Computed values

Within r2SCAN, BaCu4La3O12 (space group #204) is found to have a density ρ of 7.19 g/cm³, a decomposition energy ΔEd (compound minus competing phases) of 29 meV atom⁻¹, a cohesive energy (E_coh) of 5.26 eV per atom and a density of states at the Fermi level of 0.21 per eV per atom.
Within r2SCAN, the point defect He_i in Hf5MgN10TaTi (space group #8) is found to have a single-atom helium binding energy in the host of -1.19 eV, a ΔV on adding one He atom of 7.6 Å³ and a change in the cell's net magnetic moment due to a single helium interstitial of 0.00 μB.
Rb3Bi2(PO4)3 (space group Ia-3d) was studied in r2SCAN, where its density ρ equals 5.36 g/cm³, its decomposition energy ΔEd (compound minus competing phases) equals 109 meV atom⁻¹ and its cohesive energy (E_coh) equals 4.68 eV per atom.
Within r2SCAN+rVV10, CuF8Nb (space group #2) is found to have an average volume per atom of 13 Å³ per atom.